DFT results

Crystal	System	Functional	Remark	Eb (>0 bound) vs. interstitial F at 8.6 Å in Si0.25Ge0.75, EF = E_VBM(Si0.25Ge0.75) [eV]
an O vacancy with added F near the interface of SiO2 on relaxed Si0.25Ge0.75(001)	0.0 Å into the amorphous SiO2 from interface 1	HSE	one site in one model; not checked against measurements	1.63